DFT results

CuAl₂AsSe₂ in I4̄m2, no. 119
functional: r²SCAN
sum of the 0 K compliance matrix elements S11 and S12: 10.0 1/TPa
S13 at 0 K: -5.59 1/TPa
S33 at 0 K: 16.3 1/TPa

CaCrP₂O₇ in P1̄, no. 2
functional: r2SCAN+U
formation energy per atom: -2.72 eV atom⁻¹

barium molybdenum nitride Ba₃MoN₄ in Pbca, no. 61
functional: HSE06
electronic part of the relative permittivity (εel): 5.00
optical index n: 2.24
birefringence δ: 0.072
reflectivity below the band gap: 0.146
optical polarizability: 23.5 Å³ per formula unit

A15 V3Pt in Pm-3n
functional: r²SCAN
phonon cutoff frequency: 313 cm-1
average phonon frequency: 196 cm-1
first-moment Debye temperature: 376 K
largest gap in the phonon spectrum: 20 cm-1
zero-point energy: 36.5 meV/atom
isochoric specific heat capacity (298 K): 0.265 kJ/(kg K)

Pd₂GeO₆ in C2/m, no. 12, p-type carriers
functional: HSE06 + SOC
S at carrier concentration 1e+18 cm⁻³ and T = 300 K: 700 μV K⁻¹
S at carrier concentration 1e+19 cm⁻³ and T = 300 K: 502 μV K⁻¹
S at carrier concentration 1e+20 cm⁻³ and T = 300 K: 308 μV K⁻¹
S at carrier concentration 1e+21 cm⁻³ and T = 300 K: 142 μV K⁻¹

CuCo(PO₄)₂ in P2₁/m, no. 11
functional: r2SCAN+U and HSE06
static dielectric constant: 9.1

strontium molybdenum oxide Sr₃MoO₆ in C2/m, no. 12, n-type carriers
functional: HSE06 + SOC
S at carrier concentration 1e+18 cm⁻³ and T = 300 K: -534 μV K⁻¹
S at carrier concentration 1e+19 cm⁻³ and T = 300 K: -339 μV K⁻¹
S at carrier concentration 1e+20 cm⁻³ and T = 300 K: -169 μV K⁻¹
S at carrier concentration 1e+21 cm⁻³ and T = 300 K: -85 μV K⁻¹

BiAs₂S₄ in P1, no. 1
functional: r2SCAN + SOC
remark: The undoped crystal's own electrons and holes change the coefficient by 10 μV/K or more up to 10¹⁸ per cm³ at 900 K, and the second set's often at heavier doping and lower temperature too. Those values hang on the gap, and on giving electrons and holes the same relaxation time. r2SCAN usually makes a gap too narrow. HSE06 gives these bands a gap of 1.36 eV
600 K intrinsic carrier concentration: 1e+16 per cm³
900 K intrinsic carrier concentration: 6e+17 per cm³

Eu₂IrGa₃ intermetallic in P6₃/mmc, no. 194
functional: r²SCAN
phonon cutoff frequency: 217 cm-1
average phonon frequency: 120 cm-1
first-moment Debye temperature: 229 K
largest gap in the phonon spectrum: 7 cm-1
zero-point energy: 22.2 meV/atom
isochoric specific heat capacity (298 K): 0.206 kJ/(kg K)

hafnium ruthenium antimonide Hf₂Ru₃Sb₂ in R3m, no. 160, at 300 kelvin
functional: r²SCAN
50% thermal conductivity accumulation frequency: 72 cm-1
90% thermal conductivity accumulation frequency: 158 cm-1

cubic Na₃SbSe₄
functional: r2SCAN+rVV10
calculated energy band gap: 1.37 eV

Tl2Te3 in C2/c
functional: r2SCAN+rVV10
remark: without LO-TO splitting
highest-frequency Γ mode without LO–TO splitting: 147 cm-1

Ba₂CuO₂Br in R3̄m, no. 166, n-type carriers
functional: HSE06 + SOC
S at carrier concentration 1e+18 cm⁻³ and T = 900 K: -734 μV K⁻¹
S at carrier concentration 1e+19 cm⁻³ and T = 900 K: -536 μV K⁻¹
S at carrier concentration 1e+20 cm⁻³ and T = 900 K: -339 μV K⁻¹
S at carrier concentration 1e+21 cm⁻³ and T = 900 K: -149 μV K⁻¹

La₂OSeF₂ in R3̄m, no. 166
functional: r²SCAN
remark: without LO-TO splitting
highest-frequency Γ mode without LO–TO splitting: 507 cm-1

ordered GaSb₀.₂₅As₀.₇₅ in P4̄3m, no. 215, p-type carriers
functional: HSE06 + SOC
S at carrier concentration 1e+18 cm⁻³ and T = 300 K: 414 μV K⁻¹
S at carrier concentration 1e+19 cm⁻³ and T = 300 K: 224 μV K⁻¹
S at carrier concentration 1e+20 cm⁻³ and T = 300 K: 81 μV K⁻¹
S at carrier concentration 1e+21 cm⁻³ and T = 300 K: 30 μV K⁻¹

Ba6Te2Se3S in C2/m
functional: r2SCAN+rVV10
vibrational Helmholtz energy A_vib at 50 K: 17 meV/atom
vibrational Helmholtz energy A_vib at 100 K: 9 meV/atom
vibrational Helmholtz energy A_vib at 200 K: -21 meV/atom
vibrational Helmholtz energy A_vib at 298 K: -63 meV/atom
vibrational Helmholtz energy A_vib at 600 K: -237 meV/atom
vibrational Helmholtz energy A_vib at 1000 K: -528 meV/atom

B4 MgSe, n-type carriers
functional: HSE06 + SOC
maximum power factor divided by relaxation time at 300 K: 1.9 ×10¹⁰ W/(m K² s)
maximum power factor divided by relaxation time at 600 K: 5.2 ×10¹⁰ W/(m K² s)
maximum power factor divided by relaxation time at 900 K: 9.2 ×10¹⁰ W/(m K² s)

Cu2AuF8 in P-1, at 300 K
functional: r2SCAN+rVV10
cubic-to-harmonic force ratio in percent at classical thermal displacements: 21
percentage share of four-phonon interactions in the scattering of heat-conducting phonons: 11
Wigner coherence term as a percentage of total κL: 10

Cd₂As₃I in C2/c, no. 15, n-type carriers
functional: HSE06 + SOC
largest ratio of power factor to scattering time at 300 K with a thermopower of at least 100 μV/K in magnitude: 4.8 ×10¹⁰ W/(m K² s)
largest ratio of power factor to scattering time at 600 K with a thermopower of at least 100 μV/K in magnitude: 18 ×10¹⁰ W/(m K² s)

BaAl₄As₂O₁₂ in I4/m, no. 87
functional: r²SCAN
static dielectric constant: 10.8

YNbRh₂Bi₂ intermetallic in Pmn2₁, no. 31
functional: r²SCAN
electron Fröhlich coupling constant: 0.310
electron polaron binding energy: 7.8 meV
polaronic electron mass: 0.89 m_e
Fröhlich electron-phonon coupling parameter for holes: 0.265
binding energy of the hole polaron: 6.6 meV
m* (hole polaron): 0.55 m_e

calcium titanium fluoride CaTiF₆ in Fm3̄m, no. 225, n-type carriers
functional: r2SCAN + SOC
remark: The electrons are so heavy that they may hop rather than move in bands, which the calculation assumes
maximum power factor divided by relaxation time at 300 K: 18 ×10¹⁰ W/(m K² s)
maximum power factor divided by relaxation time at 600 K: 14 ×10¹⁰ W/(m K² s)
maximum power factor divided by relaxation time at 900 K: 9.9 ×10¹⁰ W/(m K² s)

SbAsSe₃ in P2₁/m, no. 11
functional: HSE06 + SOC
conductivity-to-relaxation-time ratio (undoped, most conductive direction, 300 K): 0.00015 ×10¹⁸ per Ω m s
conductivity-to-relaxation-time ratio (undoped, most conductive direction, 600 K): 0.072 ×10¹⁸ per Ω m s
conductivity-to-relaxation-time ratio (undoped, most conductive direction, 900 K): 0.71 ×10¹⁸ per Ω m s
second-largest principal value of intrinsic σ/τ at 300 K: 6.7e-05 ×10¹⁸ per Ω m s
second-largest principal value of intrinsic σ/τ at 600 K: 0.030 ×10¹⁸ per Ω m s
second-largest principal value of intrinsic σ/τ at 900 K: 0.31 ×10¹⁸ per Ω m s

gallium niobium oxide GaNbO₄ in P2/c, no. 13, at 300 kelvin
functional: r²SCAN
median mean free path of heat-carrying phonons: 24 nm
median speed of heat-carrying phonons: 3.5 km s⁻¹
median lifetime of heat-carrying phonons: 6.2 ps